* Fe2CoCuB4 in Imm2: AM05 density of states within about 0.2 eV of the Fermi level 0.529 states/eV per atom, spin polarisation near the Fermi level -41.11 %, largest spin moment on one atom 0.832 μB
* Pt₃Ag₂IrMo₂ in Pmm2, no. 25, in the Mo₂IrCo₂Pt₃ lattice: DFT (r2SCAN) density of states within about 0.2 eV of the Fermi level 0.790 states/eV per atom, shear modulus (Hill average) 106.7 GPa, Young's modulus (Hill average) 291.4 GPa, Poisson's ratio (Hill average) 0.366, longitudinal speed of sound in a polycrystal 5.403 km/s, transverse speed of sound in a polycrystal 2.486 km/s
* W₂VTa in Fm3̄m, no. 225: vdW-DF2 density of states within about 0.2 eV of the Fermi level 0.893 states/eV per atom, mean Fermi velocity 5.451 10⁵ m/s
* PbAl₈ in I4/mmm, no. 139: DFT (r2SCAN) density of states within about 0.2 eV of the Fermi level 0.389 states/eV per atom
* Ir5Pt in P4/mmm: DFT (r2SCAN) density of states within about 0.2 eV of the Fermi level 0.977 states/eV per atom
* MnNi₂ in P3̄m1, no. 164: hybrid DFT (HSE06) (remark: not the ground state) density of states within about 0.2 eV of the Fermi level 0.383 states/eV per atom, spin polarisation near the Fermi level -41.57 %, largest spin moment on one atom 3.822 μB
* Cu₃Co₄Fe in Pmmm, no. 47, (100) plane strained biaxially by +2%: r2SCAN-L density of states within about 0.2 eV of the Fermi level 0.734 states/eV per atom, spin polarisation near the Fermi level -59.71 %, largest spin moment on one atom 2.734 μB
* Sn₄AuP₂ in C2/m, no. 12: DFT (r2SCAN) density of states within about 0.2 eV of the Fermi level 0.292 states/eV per atom
* Ga₄BN₄As in R3m, no. 160: MS1 density of states within about 0.2 eV of the Fermi level 0.108 states/eV per atom
* MnNi5Ga4 in P4/mmm, at 5 GPa: LAK density of states within about 0.2 eV of the Fermi level 0.478 states/eV per atom, spin polarisation near the Fermi level -21.97 %, largest spin moment on one atom 3.844 μB
* SnMn₃Ge₂ in P6/mmm, no. 191: WC density of states within about 0.2 eV of the Fermi level 0.484 states/eV per atom, spin polarisation near the Fermi level -13.77 %, largest spin moment on one atom 1.953 μB
* Cr3Si-type PtV₃, external pressure of 1.5 GPa: DFT (r2SCAN) density of states within about 0.2 eV of the Fermi level 1.366 states/eV per atom